Calculated properties

Q: What does r2SCAN+rVV10 give for Ga2AgRbBr8 (P-3)?
A: The electron density of states mass is 0.36 m_e, the effective density of conduction states at 300 K is 5.5e+18 per cm³, the distance to the next conduction band is 0.83 eV, the hole mass is 3.9 m_e, the hole density of states mass is 7.7 m_e and the effective density of valence states at 300 K is 5.3e+20 per cm³.

Task: estimate the r²SCAN result for Ca2PtO4 (Cmmm).
Answer: electron density of states mass 4.0 m_e, effective density of conduction states at 300 K 2e+20 per cm³, distance to the next conduction band 1.05 eV, hole mass 1.8 m_e, hole density of states mass 2.1 m_e and effective density of valence states at 300 K 7.5e+19 per cm³

Task: estimate the r²SCAN result for Al3PdNb12 (Pmmm).
Answer: volume 17.4 Å³ per atom

Q: What does r²SCAN give for InTi3 (Pm-3n)?
A: The nearest neighbours (Ti–Ti) is 2.62 Å and the nearest neighbours (Ti–In) is 2.93 Å.